[r2SCAN+rVV10] Cu2O(100) with 5.6 bridging OH per nm² (a model of copper's native oxide), reaction C6H11O* + H* → C6H12O at a full inhibitor layer of 3-hexyne (bound by hexyne + H* → C6H11*; 2.8 per nm²), 1.43 nm² cell (remark: this method missed its lab check on layers' densities and losses): activation barrier = 1.47 eV, reaction energy (to the adsorbed products) = 1.45 eV, reaction energy (to the separated products) = 2.95 eV, desorption energy of the gaseous product = 1.50 eV
[harmonic transition-state theory on RPBE//rev-vdW-DF2] the reaction SiOH* → OH* + Si* on Si-terminated hexagonal MoSi2(10-11): log10 of the forward rate constant in s⁻¹ (200 °C) = 2.0, log10 of the forward rate constant in s⁻¹ (300 °C) = 3.8, log10 of the forward rate constant in s⁻¹ (400 °C) = 5.0, log10 of the backward rate constant in s⁻¹ (300 °C, per site at unit coverages) = 4.8